{"compound": "TaRu3", "space_group": "P63/mmc", "method": "AM05", "volume [Å³/atom]": 14}
{"compound": "Al₅Sb₂As₃", "space_group": "No. 8", "method": "GGA-PBEsol", "volume [Å³/atom]": 25}
{"compound": "La₂YO₃", "space_group": "No. 164", "system": "biaxially strained by -2.4% in the (0001) plane", "method": "DFT-LDA", "volume [Å³/atom]": 15}
{"compound": "Cu₂Bi₂O₂SSe", "space_group": "No. 99", "system": "[001] axis strained uniaxially by -2.4%", "method": "r2SCAN+D4", "volume [Å³/atom]": 16}
{"compound": "Ca₄AuCu", "space_group": "No. 97", "system": "biaxially strained by -2% in the (001) plane", "method": "r2SCAN meta-GGA", "volume [Å³/atom]": 28}
{"compound": "Ta₆AgPd₃", "space_group": "No. 38", "method": "GGA-PBEsol", "volume [Å³/atom]": 17}
{"compound": "In₂B₂AsBi₃", "space_group": "No. 5", "method": "DFT-LDA", "volume [Å³/atom]": 25}
{"compound": "ZrSn₂S₄Se₂", "space_group": "No. 8", "system": "biaxially strained by -0.75% in the (010) plane", "method": "rVV10", "volume [Å³/atom]": 25}
{"compound": "NbNiCuAl", "space_group": "No. 216", "method": "MACE-MPA-0 (machine-learned potential)", "volume [Å³/atom]": 14}
{"compound": "CaSc₂Te₃", "space_group": "No. 164", "method": "SevenNet-l3i5 (machine-learned potential)", "volume [Å³/atom]": 28}
{"compound": "TaGeSi", "space_group": "No. 22", "method": "r2SCAN meta-GGA", "volume [Å³/atom]": 15}
{"compound": "Y₅ScWO₁₂", "space_group": "No. 1", "method": "HSE06 hybrid DFT", "volume [Å³/atom]": 13}
{"compound": "W₆GeSi", "space_group": "No. 200", "method": "rMS-RPBEl", "volume [Å³/atom]": 15}
{"compound": "MgZnO₂", "space_group": "No. 115", "system": "biaxially strained by -1.5% in the (001) plane", "method": "r2SCAN meta-GGA", "volume [Å³/atom]": 12}
{"compound": "ScZr₄Zn", "space_group": "No. 65", "method": "GGA-PBEsol", "volume [Å³/atom]": 21}
{"compound": "Ti₂WSi₂", "space_group": "No. 127", "method": "r2SCAN meta-GGA", "volume [Å³/atom]": 15}
{"compound": "Zn₂CdAl₂", "space_group": "No. 139", "method": "vdW-DF-cx", "volume [Å³/atom]": 18}
{"compound": "In₄BP₃Sb₂", "space_group": "No. 8", "method": "r2SCAN meta-GGA", "volume [Å³/atom]": 26}
{"compound": "RbAgSi2", "space_group": "P4/mmm", "method": "SevenNet-0 (machine-learned potential)", "remark": "doubtful: it relaxed to a cell whose proportions differ from the given one's by over 8%", "volume [Å³/atom]": 40}
{"compound": "KTlInBr3", "space_group": "Imm2", "method": "DFT-LDA", "volume [Å³/atom]": 33}
{"compound": "Zr2Ge", "space_group": "I4/mcm", "method": "optB86b-vdW", "volume [Å³/atom]": 20}
{"compound": "Co4Al3Si", "space_group": "Im-3m", "method": "GGA-PBEsol", "volume [Å³/atom]": 11}
{"compound": "NiB₄", "space_group": "No. 166", "method": "TM", "volume [Å³/atom]": 7}
{"compound": "YLaSi₂", "space_group": "No. 26", "method": "SOGGA", "volume [Å³/atom]": 23}